compound  case  method  remark  core-level Ge 3d5/2 binding energy (from the vacuum level of the adsorbate-free surface, calibrated to one measured line) [eV]  core-level Ge 3d5/2 binding-energy shift (relative to the substrate's own line) [eV]
bare Ge(100) in the p(2×2) buckled-dimer reconstruction  surface Ge atom (bonded to 3 Ge, and to Al of the adsorbate; 0.2 Å below the adsorbate-free surface's top heavy atom; one of 2 alike) beside reacted AlMe2Cl (split into CH3AlCl (on Ge) and CH3 (on Ge)), coverage 0.78 per nm²  HSE06 ΔSCF on r²SCAN+rVV10 geometries  its lab check passed, but had no case like this; a 3p hole stands in for the 3d one; other products may be lower  33.28  -0.54